In3Te2 [R-3m]; r²SCAN with the coupling to phonons; electronic specific heat coefficient γ calculated with r2SCAN: 5.49 mJ/(mol K²)
Mg$_{2}$ZnS$_{3}$ [Cc]; HSE06 with spin-orbit coupling, on the junction's k-mesh; theoretical band gap of the junction material with spin-orbit coupling: 4.07 eV
huntite-type PrGa$_{3}$(BO$_{3}$)$_{4}$; HSE06 (remark: 4f levels left out); theoretical band gap: 6.60 eV
(105) SrCdBi$_{2}$ surface [I4/mmm]; r²SCAN+rVV10; WF: 3.67 eV
(010) InSb(P$_{2}$O$_{7}$)$_{2}$ surface [Pna2$_{1}$]; r2SCAN; ionization potential: 8.79 eV
Tb$_{2}$PtAl$_{4}$Ge$_{2}$ [I4/mmm]; r2SCAN; electrical resistivity due to phonon scattering at room temperature in the direction of highest conductivity, calculated with r²SCAN: 23.00 μΩ-cm
HgBeSe$_{2}$ [I-42d]; Boltzmann equation in r²SCAN; Wigner coherence term as a fraction of the total lattice thermal conductivity at room temperature (r2SCAN, Boltzmann transport): 8.52 %; lattice thermal conductivity anisotropy κ$_{max}$/κ$_{min}$ at room temperature (r2SCAN): 1.09; r2SCAN phonon thermal conductivity κ$_{ph}$ in the direction of poorest heat conduction at room temperature: 1.39 W/(m K); mean relative phonon linewidth at room temperature (r2SCAN): 3.2 %; Tr(κ$_{L}$)/3 at room temperature from DFT (r2SCAN) and the Boltzmann transport equation: 1.47 W/(m K)
BaSr$_{3}$O$_{4}$ [Cmmm]; r2SCAN; density ρ: 5.29 g cm⁻³; energy above the convex hull of competing phases: 26 meV/atom; atomisation energy per atom: 5.24 eV atom⁻¹
(01-11) BaMgO$_{2}$ surface [P3$_{1}$21]; r2SCAN; surface energy σ: 1.08 J m⁻²
Pd3C [R-3c], (01-12) surface; r2SCAN; WF: 4.55 eV
Mg$_{3}$ZnS$_{4}$ [I-42m], temperature: 300; Boltzmann equation in the hybrid HSE06; orientationally averaged κ$_{ph}$ at room temperature from the BTE with HSE06 force constants: 16.25 W/(m K); lowest directional lattice thermal conductivity at room temperature from the Boltzmann transport equation with HSE06: 15.41 W/(m K); κ$_{ph}$ anisotropy ratio (max/min, 300 K, HSE06-BTE): 1.08; phonon ⟨Γ/ω⟩ at room temperature (HSE06, BTE): 0.76 %; wave-like tunneling fraction of κ$_{L}$ at room temperature from the Boltzmann transport equation with HSE06: 1.31 %
CdMn$_{2}$Cl$_{6}$ [P-31m]; HSE06 with spin-orbit coupling where it matters, at 300 K (remark: without spin-orbit coupling); m*$_{DOS}$,e (HSE06): 0.51 mₑ
HgCdSeS [R3m]; Boltzmann equation in r²SCAN; Wigner coherence term as a fraction of the total lattice thermal conductivity at room temperature (r2SCAN, Boltzmann transport): 5.42 %; highest-to-lowest directional ratio of lattice thermal conductivity κ$_{l}$ at room temperature obtained by solving the BTE with r2SCAN force constants: 1.39; minimum over directions of the lattice thermal conductivity κ$_{l}$ at room temperature from r2SCAN Boltzmann transport: 0.97 W/(m K); r2SCAN Boltzmann-equation mean phonon linewidth relative to frequency at room temperature: 4.89 %; mean phonon thermal conductivity at room temperature calculated with the r2SCAN functional: 1.22 W/(m K)
CoTa$_{6}$C$_{3}$S$_{6}$ [C2/m]; r2SCAN; bulk elastic modulus: 120 GPa
Fe$_{5}$(PO$_{4}$)$_{4}$ [P-1]; r²SCAN+U; frequency of the lowest-lying optical mode: 77 cm^-1
SrO$_{2}$ (strontium peroxide) [I4/mmm]; r²SCANh; high-frequency dielectric constant: 3.00; lowest zone-center optical phonon frequency: 126 cm^-1; wavenumber of the highest vibrational mode at the Brillouin zone center with TO–LO splitting: 958 cm^-1